{"formula": "Si dangling-bond defect (nearest neighbors: two O, one Si) near the Si0.75Ge0.25(110)/SiO2 interface with the Si0.75Ge0.25 epitaxially strained to Si", "case": "1.4 Å into the amorphous SiO2 from interface 1, total charge 0, reaction: Si-H + NH3 → Si-NH2 + H2", "xc": "RPBE", "remark": "one path at one site in one model; an end point may not be fully relaxed; more than one step, with one saddle converged; not checked against measurements", "forward barrier [eV]": 0.88, "reverse barrier [eV]": 0.88}
{"formula": "an As dangling bond (backed by two Ga and one As) near the interface of Al2O3 on As-terminated GaAs(001)", "case": "1.6 Å into the GaAs from interface 2, the lower As-terminated (001) face of GaAs against Al2O3, total charge 0, reaction: As-H + H2O → As-OH + H2", "xc": "r2SCAN+rVV10", "remark": "one path at one site in one model; a route with other bond changes is lower; an end point may not be fully relaxed; more than one step, with one saddle converged; the path dips below its start; a lower spin state wasn't relaxed; not checked against measurements", "forward barrier [eV]": 2.44}
{"formula": "near-interface N dangling bond back-bonded to three Ga atoms in HfO2/GaN(0001)", "case": "1.2 Å into the GaN from interface 2, the N face, (000-1), of GaN against HfO2, total charge 0, reaction: N• + H2 → N-H + H", "xc": "HISS", "remark": "one path at one site in one model; the released atom ends up bonded, not free; not checked against measurements", "forward barrier [eV]": 0.33}
{"formula": "an O dangling bond (backed by two Hf) near the interface of amorphous HfO2 on monolayer WSe2", "case": "1.5 Å into the amorphous HfO2 from interface 1, total charge 0, reaction: O-H + H′2 → O-H′ + HH′", "xc": "RPBE", "remark": "one path at one site in one model; HSE06 and r2SCAN have different tops; not checked against measurements", "forward barrier [eV]": 3.51, "reverse barrier [eV]": 3.46}
{"formula": "•O=Hf2 center near the interface of a-HfO2 with single-layer WS2", "case": "1.5 Å into the amorphous HfO2 from interface 2, total charge 0, reaction: O-H → bare O + H on a nearby anion", "xc": "HSE06+D3(BJ)", "remark": "one path at one site in one model; not checked against measurements", "forward barrier [eV]": 0.51, "reverse barrier [eV]": 0.19, "reaction energy (final less initial state) [eV]": 0.32}
{"formula": "O vacancy close to the Si(001)/Al2O3 interface", "case": "2.8 Å into the amorphous Al2O3 from interface 1, the upper (001) face of Si against Al2O3, total charge +1, reaction: H in the O vacancy → the vacancy + H on a nearby anion", "xc": "HISS", "remark": "one path at one site in one model; not checked against measurements", "forward barrier [eV]": 3.52, "reverse barrier [eV]": 0.85, "reaction energy (final less initial state) [eV]": 2.67}
{"formula": "a Si dangling bond (backed by three O) near the interface of SiO2 on Si(110)", "case": "4.3 Å into the amorphous SiO2 from interface 2, total charge 0, reaction: Si-H + H2O → Si-OH + H2", "xc": "RPBE", "remark": "one path at one site in one model; may include a change elsewhere in the stack; the reactants have a lower arrangement; not checked against measurements", "forward barrier [eV]": 0.79, "reaction energy (final less initial state) [eV]": -1.20}
{"formula": "Si₂Ge-back-bonded Ge dangling bond near the interface of SiO2 with strain-free Si0.25Ge0.75(001)", "case": "0.9 Å into the Si0.25Ge0.75 from interface 1, total charge 0, reaction: Ge-H → H in one of that atom's back bonds", "xc": "DFT-HSE06", "remark": "one path at one site in one model; this method missed its lab check", "forward barrier [eV]": 1.63}
{"formula": "O vacancy close to the Si(001)/HfO2 interface", "case": "6.5 Å into the amorphous HfO2 from interface 1, the upper (001) face of Si against HfO2, total charge +2, reaction: H in the O vacancy + H on a nearby anion → the vacancy + H2", "xc": "DFT-r2SCAN", "remark": "one path at one site in one model; the H2 is bound to the site; a doubtful saddle; no saddle lies above both ends; not checked against measurements", "forward barrier [eV]": 0.96}
{"formula": "an O vacancy near the interface of amorphous HfO2 on amorphous SiO2 (model 2)", "case": "5.4 Å into the amorphous HfO2 from interface 1, total charge 0, reaction: among the atoms of the O vacancy + H2, a step that breaks Hf-H, Hf-H, Hf-H and Hf-O and forms Hf-H, Hf-H, Hf-O, Hf-H and Hf-O", "xc": "DFT-r2SCAN", "remark": "one path at one site in one model; a more direct path may be much lower; not checked against measurements", "forward barrier [eV]": 1.15, "reverse barrier [eV]": 1.16}
{"formula": "threefold-coordinated N with a dangling bond (bonded to two Si and one Ga) near Si3N4/Al0.25Ga0.75N interfaces on polar Al0.25Ga0.75N faces", "case": "1.4 Å into the amorphous Si3N4 from interface 1, the metal face, (0001), of Al0.25Ga0.75N against Si3N4, total charge 0, reaction: N-H → bare N + H on a nearby anion", "xc": "DFT-HSE06", "remark": "one path at one site in one model; a route with other bond changes is lower; not checked against measurements", "forward barrier [eV]": 1.33, "reverse barrier [eV]": 0.35}
{"formula": "a regular C-O bond near the interface of SiO2 on 4H-SiC(1-100)", "case": "0.4 Å into the amorphous SiO2 from interface 1, total charge 0, reaction: C-O + H2 → C-H + H-O", "xc": "DFT-r2SCAN", "remark": "one path at one site in one model; may include a change elsewhere in the stack; not checked against measurements", "forward barrier [eV]": 2.39, "reverse barrier [eV]": 3.98, "reaction energy (final less initial state) [eV]": -1.58}